DFT results

Ca4ZnO5 in C2/m, carriers: both / HSE / smallest HSE06 direct gap between the top two valence bands near the band edge: 0.02 eV / larger of the average electron and hole effective masses in HSE06: 2.827 mₑ